Within EAM (force field), CoPdPt2 (space group R-3m) is found to have a mean atomic volume of 13.8 Å^3/atom. the AgAu2In (100) surface (space group I-4m2) (4.1 Å thick film) was studied in r²SCAN+SOC (remark: doubtful), where its electronic density of states near the Fermi level (within about 0.2 eV) equals 0.236 states/eV per atom. Neutral antisite gallium on the iridium sublattice in GaIr3Y2 (space group R-3m) (24 atoms per supercell, pure elements as reference) was studied in HSE06 hybrid DFT (remark: doubtful: it includes the strain energy of another functional's geometry), where its E_form equals 0.38 eV. Within r2SCAN meta-GGA, a neutral vacant barium site (18-fold site) in Ba3Ga2In3 (space group P63/mmc) (32-atom host supercell) is found to have a mean radial displacement of the defect's first coordination shell (positive outward) of 0.036 Å and a largest displacement of a host atom of 0.261 Å. Within PBEsol+D3(BJ), Ba4Sr4Si3Ge (space group P-43m) (remark: doubtful: it includes the strain energy of another functional's geometry) is found to have a mixing enthalpy with respect to F-43m BaSrSi and F-43m BaSrGe of -0.279 meV/atom. Within r2SCAN meta-GGA, CrGaNi14 (space group P4/mmm) is found to have an electronic density of states near the Fermi level (within about 0.4 eV) of 1.110 states/eV per atom, a spin polarisation near the Fermi level of -44.14 % and a highest spin moment of any atom of 2.716 μB. the Al2MoTi (100) surface (space group Imm2) (12.2 Å thick film) was studied in HSE06 hybrid DFT, where its work function equals 4.02 eV. Within PBEsol+DMFT, Cu5Ru (space group Pm) is found to have a largest long-lived d-shell local moment in the paramagnetic state of 0.200 μB, a largest equal-time local magnetic moment of any d shell of 1.516 μB and a m*/m_band of 1.151. Within DFT-LDA, neutral antisite aluminum on the germanium sublattice (site 5 of 5) in AlGe7Zr4 (space group C2) (48-atom host supercell) is found to have an electronic density of states near the Fermi level (within about 0.4 eV) of 0.246 states/eV per atom. Within DFT-LDA, Al2GeS (space group I-42d) is found to have a mh* (harmonic average over directions) of 0.539 m_0. Neutral antisite selenium on the germanium sublattice (site 6 of 6) in Ge6SSe4Te (space group P1) (24 atoms per supercell, pure elements as reference) was studied in PET-MAD-S 1.6 (machine-learned potential) (remark: doubtful: this method may have relaxed the cell to another structure than the given one), where its E_form equals 1.17 eV. AgCu4 (space group P4/mmm) was studied in DFT-LDA, where its theoretical band gap Eg equals 0.00 eV. Gd substituting for Ag in Ag (space group Fm-3m) (1 in 27) was studied in r2SCAN meta-GGA (remark: doubtful), where its electronic density of states near the Fermi level (within about 0.4 eV) equals 0.284 states/eV per atom and its spin polarisation near the Fermi level equals 2.84 %. the Au2Ho (001) surface (space group I4/mmm) (9.0 Å thick film) was studied in HSE06 hybrid DFT (remark: doubtful), where its electronic density of states near the Fermi level (within about 0.2 eV) equals 0.600 states/eV per atom. Within r2SCAN meta-GGA, a neutral Sr vacancy in Sr2IrCu3Ga4 (space group P-4m2) (30-atom cell) is found to have an electronic density of states near the Fermi level (within about 0.4 eV) of 0.491 states/eV per atom. Substitutional rhenium in fcc Ni (1 out of 27) was studied in HSE12s (remark: doubtful: the cells may be in different spin or electronic states, so their differences needn't come from the stated change), where its electronic density of states near the Fermi level (within about 0.4 eV) equals 0.218 states/eV per atom, its spin polarisation near the Fermi level equals -3.34 %, its total magnetization of the cell equals 26.12 μB and its highest spin moment of any atom equals 1.165 μB. Neutral antisite aluminum on the iridium sublattice in Al3Cu2Ir (space group P4/mmm) (24-atom host supercell) was studied in r2SCAN meta-GGA, where its mean radial displacement of the defect's first coordination shell (positive outward) equals 0.028 Å and its largest displacement of a host atom equals 0.083 Å. Iron replacing copper in Cu4LaSc (space group Cmmm) (1 out of 16) was studied in optB88-vdW, where its electronic density of states near the Fermi level (within about 0.4 eV) equals 0.787 states/eV per atom, its spin polarisation near the Fermi level equals -13.57 %, its total magnetization of the cell equals 1.531 μB and its highest spin moment of any atom equals 2.148 μB. A two-dimensional structure of Mo2ReSe8W (space group Pm) (thickness of 2 layers) was studied in HSE06+D3(BJ), where its work function equals 3.88 eV. Within r2SCAN meta-GGA, Ag3Al4 (space group R-3m) is found to have an electronic density of states near the Fermi level (within about 0.2 eV) of 0.318 states/eV per atom. Within GGA-PBEsol, Mn3Fe2Co2 (space group R-3m) is found to have a lowest zone-center optical phonon frequency (negative if imaginary) of 88.06 cm^-1. Within r2SCAN meta-GGA, the (100) surface of Cu3In (space group I4/mmm) (9.5 Å film) is found to have a γ_surf of 1.30 J m-2. the Co2FeNi2 (110) surface (space group I4mm) (3.5 Å thick film) was studied in GGA-PBEsol, where its electronic density of states near the Fermi level (within about 0.2 eV) equals 1.419 states/eV per atom, its spin polarisation near the Fermi level equals -71.98 % and its highest spin moment of any atom equals 2.922 μB. A neutral S vacancy (site 2 of 3) in TiSn3S7Se (space group R3m) (24-atom cell, from the pure elements) was studied in SCAN+rVV10 (remark: doubtful: it includes the strain energy of another functional's geometry), where its E_form equals 1.44 eV.